Simulation summary

Task: estimate the r2SCAN on r2SCAN+rVV10 geometries result for a C atom (in C4H10AlO; bonded to 3 H and Al) of reacted AlMe2(OiPr) (split into C4H10AlO (on Mo) and CH3 (on Mo)) on adsorbate-free Mo (110) facet (surface concentration Γ = 0.89 nm⁻²) (remark: other products may be lower).
Answer: Bader effective charge of carbon in the ground state -0.70 e

Task: estimate the r2SCAN on r2SCAN+rVV10 geometries result for a C atom (bonded to 3 H and C) of intact adsorbed EtSH on Si-terminated bare CoSi2(111) surface (outermost trilayer Si-Co-Si) (surface concentration Γ = 0.91 nm⁻²) (remark: the hole is probably overscreened in this small cell; a charge-transfer final state, so the main line may lie higher).
Answer: QTAIM charge of C in the presence of the core hole, including the hole's charge -1.08 e and gain in QTAIM electron population of the adsorbate due to the core hole (exaggerates the charge transfer) 0.43

Task: estimate the r2SCAN on r2SCAN+rVV10 geometries result for a C atom (in a molecule with no bond to the surface; bonded to H and 2 C; one of 4 alike) of intact adsorbed benzotriazole on amorphous SiO2 with a surface OH density of 4.1 nm⁻² (surface concentration Γ = 0.69 nm⁻²) (remark: one small patch, and a learned potential made the glass; the surface is metastable, as it has a lower form).
Answer: Bader effective charge of carbon in the ground state -0.02 e, QTAIM charge of C in the presence of the core hole, including the hole's charge -1.21 e, gain in QTAIM electron population of the adsorbate due to the core hole (exaggerates the charge transfer) 0.08 and spread of the C 1s initial-state shifts across like atoms (highest minus lowest) 0.28 eV

Q: What does r2SCAN on r2SCAN+rVV10 geometries give for a C atom (bonded to 3 H and C; one of 2 alike) of intact adsorbed iPrOH on hydroxylated monoclinic HfO2 (-111) facet with 2.3 terminal OH and 2.3 μ-OH groups per nm² (surface concentration Γ = 0.76 nm⁻²)?
A: The Bader effective charge of carbon in the ground state is 0.03 e, the QTAIM charge of C in the presence of the core hole, including the hole's charge is -1.11 e and the gain in QTAIM electron population of the adsorbate due to the core hole (exaggerates the charge transfer) is 0.09.

Task: estimate the r2SCAN on r2SCAN+rVV10 geometries result for a C atom (bonded to 3 H and Ga; one of 3 alike) of intact adsorbed GaMe3 on hydroxylated α-Al2O3 (0001) facet with bridge-bonded OH at a surface concentration of 15.3/nm² (surface concentration Γ = 0.73 nm⁻²).
Answer: Bader effective charge of carbon in the ground state -0.46 e, QTAIM charge of C in the presence of the core hole, including the hole's charge -1.23 e, gain in QTAIM electron population of the adsorbate due to the core hole (exaggerates the charge transfer) 0.10 and spread of the C 1s initial-state shifts across like atoms (highest minus lowest) 0.10 eV

Q: What does r2SCAN on r2SCAN+rVV10 geometries give for a C atom (bonded to 3 H and C) of intact adsorbed BuSH on bare Si(100), with buckled dimers (p(2×2)) (coverage 0.85 per nm²)?
A: The Bader effective charge of carbon in the ground state is 0.00 e, the QTAIM charge of C in the presence of the core hole, including the hole's charge is -1.15 e and the gain in QTAIM electron population of the adsorbate due to the core hole (exaggerates the charge transfer) is 0.12.

Q: What does r2SCAN (VASP) give for C on Ge's site at the extrinsic stacking fault on (111) in Ge in Fd-3m (charge 0)?
A: The Q_Bader(C), site nearest the fault plane is -1.1 e, the minimum C–Ge separation for the site nearest the fault plane is 2.111 Å, the off-site shift Δr(C) at the site closest to the fault is 0.00 Å, the net atomic charge of C from Bader analysis, far from the fault is -1.1 e, the smallest carbon–germanium separation well away from the fault is 2.113 Å and the C off-site displacement (far from the fault plane) is 0.00 Å.

Task: estimate the r2SCAN on r2SCAN+rVV10 geometries result for a C atom (bonded to 3 H and Si; one of 3 alike) of intact adsorbed SiMe3(NMe2) on bare MgO(100) (coverage 0.71 per nm²).
Answer: Bader effective charge of carbon in the ground state -0.68 e, QTAIM charge of C in the presence of the core hole, including the hole's charge -1.40 e, gain in QTAIM electron population of the adsorbate due to the core hole (exaggerates the charge transfer) 0.10 and spread of the C 1s initial-state shifts across like atoms (highest minus lowest) 0.07 eV

Task: estimate the r2SCAN on r2SCAN+rVV10 geometries result for a C atom (bonded to 3 H and Si; one of 3 alike) of intact adsorbed SiMe3(NEt2) on adsorbate-free Ru (0001) facet (surface concentration Γ = 0.99 nm⁻²) (remark: the hole is probably overscreened in this small cell; a charge-transfer final state, so the main line may lie higher).
Answer: QTAIM charge of C in the presence of the core hole, including the hole's charge -1.41 e and gain in QTAIM electron population of the adsorbate due to the core hole (exaggerates the charge transfer) 0.57

Task: estimate the r²SCAN result for O at the C position paired with O at the C position in 4H-SiC in P6_3mc (4H host, defect of charge 0 at the C site having 4 Si atoms between 1.88 and 1.90 Å away).
Answer: net Bader charge of one carbon atom located 2.8 Å from the centre of the defect -2.77 e, net Bader charge of one silicon atom located 3.2 Å from the centre of the defect 2.74 e, net Bader charge of one silicon atom located 3.3 Å from the centre of the defect 2.05 e, net Bader charge of one carbon atom located 3.3 Å from the centre of the defect -2.73 e, net Bader charge of one silicon atom located 3.4 Å from the centre of the defect 2.82 e and net Bader charge of one carbon atom located 3.8 Å from the centre of the defect -2.69 e

Task: estimate the r2SCAN on r2SCAN+rVV10 geometries result for a C atom (in CH3Ga; bonded to 3 H and Ga) of reacted GaMe3 (split into CH3Ga (on Ir) and 2 × CH3 (on Ir)) on adsorbate-free Ir (111) facet (surface concentration Γ = 0.98 nm⁻²) (remark: other products may be lower).
Answer: Bader effective charge of carbon in the ground state -0.42 e, QTAIM charge of C in the presence of the core hole, including the hole's charge -1.20 e and gain in QTAIM electron population of the adsorbate due to the core hole (exaggerates the charge transfer) 0.79

Q: What does r2SCAN on r2SCAN+rVV10 geometries give for a C atom (in C2H5Al; bonded to 3 H and C) of reacted AlEt3 (split into C2H5Al (on W) and 2 × C2H5 (on W)) on adsorbate-free W (110) facet (surface concentration Γ = 0.88 nm⁻²) (remark: other products may be lower)?
A: The Bader effective charge of carbon in the ground state is -0.01 e.

Task: estimate the r2SCAN on r2SCAN+rVV10 geometries result for a C atom (bonded to 3 H and N; one of 6 alike) of gaseous tris(dimethylamido)aluminium (Al(NMe2)3) (free molecule).
Answer: Bader effective charge of carbon in the ground state 0.37 e and QTAIM charge of C in the presence of the core hole, including the hole's charge -0.73 e

Q: What does r2SCAN on r2SCAN+rVV10 geometries give for a C atom (bonded to H, 2 C and Ru, and to Zr of the surface) of intact adsorbed Ru(EtCp)2 on bare, unpassivated (-111) surface of the monoclinic polymorph of ZrO2 (surface concentration Γ = 0.75 nm⁻²)?
A: The Bader effective charge of carbon in the ground state is -0.25 e, the QTAIM charge of C in the presence of the core hole, including the hole's charge is -1.28 e and the gain in QTAIM electron population of the adsorbate due to the core hole (exaggerates the charge transfer) is 0.11.

Task: estimate the r2SCAN on r2SCAN+rVV10 geometries result for a C atom (bonded to 2 H and 2 C; C-C 1.52 Å) of gaseous butanol (BuOH) (free molecule).
Answer: Bader effective charge of carbon in the ground state 0.11 e and QTAIM charge of C in the presence of the core hole, including the hole's charge -1.06 e

Q: What does r²SCAN give for an excess carbon atom in a-Ti42Si8N50 (in one cell, at the highest saddle of the easiest endless path, with nearby atoms N 1.86, Ti 1.98, Ti 2.00, Ti 2.10, Ti 2.50 Å away) (remark: a learned potential made the glass)?
A: The atoms-in-molecules (AIM) net charge on the C atom is -1.09 e, the est. partial vol. of C is 5.9 Å^3 and the maximum atomic displacement in the host (occurring for Ti) is 1.40 Å.

Task: estimate the r2SCAN on r2SCAN+rVV10 geometries result for a C atom (bonded to 3 H and N; C-N 1.47 Å; one of 5 alike) of intact adsorbed ZrCp(NMe2)3 on amorphous InGaZnO4 with a surface OH density of 6.9 nm⁻² (surface concentration Γ = 0.86 nm⁻²) (remark: one small patch, and a learned potential made the glass; the surface is metastable, as it has a lower form; at best metastable, as a reacted form is lower).
Answer: Bader effective charge of carbon in the ground state 0.28 e, QTAIM charge of C in the presence of the core hole, including the hole's charge -0.81 e, gain in QTAIM electron population of the adsorbate due to the core hole (exaggerates the charge transfer) 0.15 and spread of the C 1s initial-state shifts across like atoms (highest minus lowest) 0.52 eV

Task: estimate the r2SCAN on r2SCAN+rVV10 geometries result for a C atom (bonded to 3 H and Al) of intact adsorbed AlMe2Cl on bare TiN(100) (coverage 0.86 per nm²).
Answer: Bader effective charge of carbon in the ground state -0.70 e, QTAIM charge of C in the presence of the core hole, including the hole's charge -1.42 e and gain in QTAIM electron population of the adsorbate due to the core hole (exaggerates the charge transfer) 0.39

Task: estimate the r2SCAN on r2SCAN+rVV10 geometries result for a C atom (in C2H5Zn; bonded to 2 H, C and Zn, and to Ni of the surface) of reacted ZnEt2 (split into C2H5Zn (on Ni and Si) and C2H5 (on Si)) on bare, unpassivated NiSi(010) (space group No. 62, Pnma setting, b shortest) (surface concentration Γ = 0.44 nm⁻²) (remark: the thin slab distorts; the surface is metastable, as it has a lower form; other products may be lower).
Answer: Bader effective charge of carbon in the ground state -0.30 e, QTAIM charge of C in the presence of the core hole, including the hole's charge -1.15 e and gain in QTAIM electron population of the adsorbate due to the core hole (exaggerates the charge transfer) 0.62

Task: estimate the r²SCAN result for a C interstitial in AlN (charge +4, atom: C with 3 N at 1.38 Å and 3 Al at 2.20 Å, part of the defect).
Answer: ground-state partial charge on carbon from Bader analysis 1.35 e

Q: What does r²SCAN give for C at the Si position paired with Mg at the Si position in beta-Si3N4 in P6_3/m (charge 0, atom: C with 3 N at 1.32 to 1.42 Å, part of the defect)?
A: The ground-state partial charge on carbon from Bader analysis is 1.64 e.

Task: estimate the r2SCAN on r2SCAN+rVV10 geometries result for a C atom (bonded to 2 H, N and C) of gaseous butylamine (BuNH2) (isolated molecule).
Answer: Bader effective charge of carbon in the ground state 0.38 e and QTAIM charge of C in the presence of the core hole, including the hole's charge -0.73 e

Task: estimate the r2SCAN on r2SCAN+rVV10 geometries result for a C atom (bonded to O and Ru, and to 2 Ru and Al of the surface; one of 3 alike) of intact adsorbed tricarbonyl(1,3-cyclohexadiene)ruthenium on bare RuAl(110) (coverage 1.00 per nm²).
Answer: Bader effective charge of carbon in the ground state 0.34 e, QTAIM charge of C in the presence of the core hole, including the hole's charge -0.33 e, gain in QTAIM electron population of the adsorbate due to the core hole (exaggerates the charge transfer) 1.05 and spread of the C 1s initial-state shifts across like atoms (highest minus lowest) 0.06 eV